carbon dangling bond (three silicon neighbors) with added hydrogen near the interface between Al₂O₃ and the (0001) face of 4H-SiC, 1.0 Å into the 4H-SiC from interface 2, the C face, (000-1), of 4H-SiC against Al2O3 / r2SCAN meta-GGA (remark: one site in one model; a lower structure may be missing; a lower state of another sort isn't counted; the same calculation in HSE06 missed its lab check) / H binding energy, interstitial reference 4.8 Å into the 4H-SiC (positive = bound), p-type limit with E_F at the 4H-SiC VBM 2.90 eV / H trapping energy relative to the H interstitial 4.8 Å into 4H-SiC (positive = bound), E_F at the gap center of 4H-SiC 3.92 eV / H binding energy, interstitial reference 4.8 Å into the 4H-SiC (positive = bound), n-type limit with E_F at the 4H-SiC CBM 1.43 eV
one adsorbed Os atom on the bare (100) surface of MgO / transition-state theory on HSE06//r²SCAN+rVV10 with r²SCAN+rVV10's prefactor (remark: the same calculation in r2SCAN+rVV10 missed its lab check on barriers; functionals disagree on its spin) / rate constant k_hop(25 °C) per path, easiest direction 200 s⁻¹ / rate constant k_hop(100 °C) per path, easiest direction 17000 s⁻¹ / rate constant k_hop(250 °C) per path, easiest direction 2.6e+06 s⁻¹ / rate constant k_hop(400 °C) per path, easiest direction 4.2e+07 s⁻¹
uncovered Mo(110) substrate, one impact of a neutral 50 eV Ar atom, incident along the normal, on a line that passes 1.56 Å from Mo at the top and 1.68 Å from Mo at the top, slab at 0 K, depths below the host's highest atom, negative above it / r²SCAN molecular dynamics (remark: one trajectory, not a mean) / depth of the impinging particle after 0.8 fs of simulation time -3.92 Å / depth of the impinging particle after 5 fs of simulation time -3.27 Å / depth of the impinging particle after 9.2 fs of simulation time -2.62 Å / depth of the impinging particle after 13.4 fs of simulation time -1.97 Å / depth of the impinging particle after 17.7 fs of simulation time -1.32 Å / depth of the impinging particle after 22.4 fs of simulation time -0.68 Å
ordered In₀.₅Al₀.₅P (space group P4̄m2, tetragonal), H interstitial (Hᵢ) / DD-RSH-CAM (remark: a lower state may be missing; this method missed its lab check) / E(+/-) - E_VBM 1.33 eV / E_CBM - E(+/-) 1.04 eV